Calculated properties

| Crystal | Case | Method | Remark | Shortest Si–O bond length [Å] | Distance from Si to its farthest bonded O neighbor [Å] | Length of the Si–C bond [Å] | Si(surface)-F(adsorbate) bond distance [Å] |
|---|---|---|---|---|---|---|---|
| CH3-functionalized a-SiO2 with 4.1 Si-CH3 sites per nm² | surface Si atom (bonded to 2 O and C, and to F of the adsorbate; 1.9 Å below the adsorbate-free surface's top heavy atom) beside reacted F2 (split into F (on Si) and CH3F (with CH3 from the slab, with no bond to the surface)), adsorption density 0.69 nm⁻² | r2SCAN+rVV10 | one small patch, and a learned potential made the glass; other products may be lower | 1.62 | 1.63 | 1.82 | 1.59 |